Crystal	Space group	System	Theory	Result
AlN (aluminum nitride)	P6_3mc	B4 structure, fully relaxed (pure) shear in the (11-22)[-1-123] system	r2SCAN	elastic strain energy per atom at a shear strain of 1.4% 0.9 meV/atom; elastic strain energy per atom at a shear strain of 3.5% 5.6 meV/atom; elastic strain energy per atom at a shear strain of 7% 22.4 meV/atom; elastic strain energy per atom at a shear strain of 10.5% 49.7 meV/atom; elastic strain energy per atom at a shear strain of 14% 86.2 meV/atom; elastic strain energy per atom at a shear strain of 17.5% 130.2 meV/atom
GaAs (gallium arsenide)	F-43m	[100] tensile deformation with full transverse and shear relaxation	r2SCAN	strain energy at 30% tensile strain 499.2 meV/atom; strain energy at 32.5% tensile strain 566.2 meV/atom; strain energy at 35% tensile strain 631.3 meV/atom